Calculated properties

Q: What does DFT-r2SCAN give for PtSi4C4Sn (P3m1)?
A: The formation enthalpy is -0.07 eV atom⁻¹.

Task: estimate the DFT-PBEsol result for Pt8NiPd (P4/m) (+0.8% biaxial strain in the (001) plane).
Answer: DOS within ~0.2 eV of EF 1.705 states/eV per atom, DOS spin polarization near EF -15.66 %, maximum atom-resolved spin moment 0.663 Bohr magnetons, elastic strain energy 1.499 meV atom⁻¹ and average in-plane stress (σxx + σyy)/2 (tensile > 0) 1.938 GPa

Q: What does LAK give for YScAlN3 (P3m1)?
A: The hole effective mass (harmonic mean over directions) is 0.449 m_e.

Q: What does DFT-PBEsol give for Al2In2PAs3 (C2/m)?
A: The min. optical phonon freq. at Γ (imag. as negative) is 61.47 cm^-1.

Task: estimate the DFT-r2SCAN result for Cd3MgSe4 (R3m).
Answer: min. optical phonon freq. at Γ (imag. as negative) 28.51 cm^-1

Q: What does DFT (LDA) give for SrPd2P4 (I4/mmm)?
A: The DOS within ~0.2 eV of EF is 0.177 states/eV per atom.

Q: What does DFT-PBEsol give for Ta3NbGa4 (Cm)?
A: The cell volume per atom is 16.0 A^3/atom.

Task: estimate the DFT-PBEsol result for monoclinic tungsten trioxide (P21/c) (+1% uniaxial strain along [010]) (remark: doubtful: the cells may differ in a second way, such as a distortion that only some of them made, so their differences needn't come from the stated change).
Answer: calculated direct band gap 1.375 eV
As measured, unstrained WO3 (P21/c) has a smallest direct gap of 3.5 eV (direct optical gap, photoelectrochemical).